1T-PtTe2, -1% biaxial strain in the (10-10) plane by PBE+SOC → near-Fermi-level density of states (DOS, window half-width ≈ 0.2 eV) 0.432 states/eV per atom, mean carrier speed at the Fermi energy 5.122 10⁵ m/s
Ti4MoC5 in R-3m, +1.5% uniaxial strain along [0001] by rev-vdW-DF2 → near-Fermi-level density of states (DOS, window half-width ≈ 0.2 eV) 0.243 states/eV per atom
Ta3W5 in Pmmm by AM05 → near-Fermi-level density of states (DOS, window half-width ≈ 0.2 eV) 0.498 states/eV per atom
Ba2FeNbO6 in Amm2, -1% biaxial strain in the (001) plane by PBE → near-Fermi-level density of states (DOS, window half-width ≈ 0.2 eV) 0.248 states/eV per atom, spin polarization near E_F -49.19 %, max. atomic spin moment m_s 3.535 μ_B, strain energy 2.411 meV atom⁻¹, avg. in-plane stress (+ = tension) -2.338 GPa
Ca2Au2Pb in P4/mbm, +1% uniaxial strain along [110] by PBEsol → near-Fermi-level density of states (DOS, window half-width ≈ 0.2 eV) 0.409 states/eV per atom
BiSe3 in P4/mmm by LDA (remark: doubtful) → near-Fermi-level density of states (DOS, window half-width ≈ 0.2 eV) 0.619 states/eV per atom, mean carrier speed at the Fermi energy 9.118 10⁵ m/s
PtCu5 in P4/mmm by PBE → near-Fermi-level density of states (DOS, window half-width ≈ 0.2 eV) 0.359 states/eV per atom
NiCuAl3 in P3m1 by SCAN → near-Fermi-level density of states (DOS, window half-width ≈ 0.2 eV) 0.190 states/eV per atom
NbNiCuAl in P4mm by PBE → near-Fermi-level density of states (DOS, window half-width ≈ 0.2 eV) 0.784 states/eV per atom, mean carrier speed at the Fermi energy 4.357 10⁵ m/s, direction-averaged Drude plasma frequency 6.171 eV, intraband plasma frequency ω_p (E ∥ ab) 6.707 eV, c-axis Drude plasma frequency 4.928 eV, direction-averaged ρλ 6.884 10⁻¹⁶ Ω m²
HfTi3N4 in R-3m by PBEsol → near-Fermi-level density of states (DOS, window half-width ≈ 0.2 eV) 0.369 states/eV per atom
PtPdSi2 in Pmn2_1, +2% uniaxial strain along [010] by PBEsol → near-Fermi-level density of states (DOS, window half-width ≈ 0.2 eV) 0.244 states/eV per atom
NbWSe3Te in P3m1, +2% uniaxial strain along [1-100] by r²SCAN+D3(BJ) → near-Fermi-level density of states (DOS, window half-width ≈ 0.2 eV) 0.522 states/eV per atom, strain energy 3.953 meV atom⁻¹, σ (uniaxial, tension positive) 2.899 GPa
MnFePd3Ni3 in Amm2 by PBE → near-Fermi-level density of states (DOS, window half-width ≈ 0.2 eV) 0.701 states/eV per atom, spin polarization near E_F -49.59 %, max. atomic spin moment m_s 3.678 μ_B
W2N in P-3m1 by PBE → near-Fermi-level density of states (DOS, window half-width ≈ 0.2 eV) 0.647 states/eV per atom, mean carrier speed at the Fermi energy 4.645 10⁵ m/s
CoAgAl2 in P4/mmm, +1% uniaxial strain along [001] by PBEsol → near-Fermi-level density of states (DOS, window half-width ≈ 0.2 eV) 0.354 states/eV per atom, mean carrier speed at the Fermi energy 5.798 10⁵ m/s, spin polarization near E_F 4.26 %, max. atomic spin moment m_s 0.485 μ_B
L12 PdAu3 in Pm-3m by WC (remark: doubtful) → near-Fermi-level density of states (DOS, window half-width ≈ 0.2 eV) 0.316 states/eV per atom
SnSeTe in P3m1, -2.25% uniaxial strain along [1-100] by LDA → near-Fermi-level density of states (DOS, window half-width ≈ 0.2 eV) 0.526 states/eV per atom, mean carrier speed at the Fermi energy 6.773 10⁵ m/s, strain energy 2.320 meV atom⁻¹, σ (uniaxial, tension positive) -1.127 GPa
TiWN2 in P-6m2, +1% biaxial strain in the (0001) plane by r2SCAN (remark: doubtful: the average over energy may be far from the value at the Fermi level itself, and can even change the other way) → near-Fermi-level density of states (DOS, window half-width ≈ 0.2 eV) 0.430 states/eV per atom
ZrTaWSi6 in P2, -1.5% uniaxial strain along [010] by PBE → near-Fermi-level density of states (DOS, window half-width ≈ 0.2 eV) 0.302 states/eV per atom
A15 Ti3Hg in Pm-3n by r2SCAN → near-Fermi-level density of states (DOS, window half-width ≈ 0.2 eV) 0.754 states/eV per atom
Pb3Ge2 in R-3m by LDA → near-Fermi-level density of states (DOS, window half-width ≈ 0.2 eV) 0.475 states/eV per atom
PbTiCSe in P3m1 by rev-vdW-DF2 → near-Fermi-level density of states (DOS, window half-width ≈ 0.2 eV) 0.431 states/eV per atom, mean carrier speed at the Fermi energy 5.859 10⁵ m/s
PtSi in Fm-3m by LDA → near-Fermi-level density of states (DOS, window half-width ≈ 0.2 eV) 0.413 states/eV per atom, total energy with respect to the Pnma structure 368.8 meV atom⁻¹
Ca2P in R-3m, -1% biaxial strain in the (0001) plane by LDA → near-Fermi-level density of states (DOS, window half-width ≈ 0.2 eV) 0.606 states/eV per atom, mean carrier speed at the Fermi energy 2.945 10⁵ m/s, strain energy 1.189 meV atom⁻¹, avg. in-plane stress (+ = tension) -0.763 GPa
GeSb2Se4 in R-3m by PBE (remark: doubtful) → near-Fermi-level density of states (DOS, window half-width ≈ 0.2 eV) 0.346 states/eV per atom
YO in F-43m by optB88-vdW → near-Fermi-level density of states (DOS, window half-width ≈ 0.2 eV) 0.759 states/eV per atom, mean carrier speed at the Fermi energy 3.900 10⁵ m/s
HfTa2N3 in P-3m1 by PBEsol → near-Fermi-level density of states (DOS, window half-width ≈ 0.2 eV) 0.365 states/eV per atom
cubic BaFeO3 by WC → near-Fermi-level density of states (DOS, window half-width ≈ 0.2 eV) 0.226 states/eV per atom, spin polarization near E_F -12.37 %, max. atomic spin moment m_s 2.796 μ_B
TiCo2Be in Fm-3m by r2SCAN (remark: doubtful) → near-Fermi-level density of states (DOS, window half-width ≈ 0.2 eV) 0.110 states/eV per atom
CaGa2 in Fd-3m by r2SCAN → near-Fermi-level density of states (DOS, window half-width ≈ 0.2 eV) 0.432 states/eV per atom
NiSi in Fm-3m by PBE → near-Fermi-level density of states (DOS, window half-width ≈ 0.2 eV) 0.587 states/eV per atom, mean carrier speed at the Fermi energy 8.056 10⁵ m/s, total energy with respect to the Pmmn structure 474.3 meV atom⁻¹
AlB3N2P2 in P3m1 by r2SCAN → near-Fermi-level density of states (DOS, window half-width ≈ 0.2 eV) 0.214 states/eV per atom